Calculated properties

The reaction PH3(g) + Cl* → PH2* + HCl(g) (exchange with a surface group; the two bonds swap partners) at a surface Si atom on Cl-terminated Si(001)-(2×1) (surface supercell of 2.36 nm²) was studied in ωB97M-V//r²SCAN+rVV10 (remark: not checked against measurements), where its back-reaction barrier (largest minimum-to-saddle climb) equals 0.27 eV.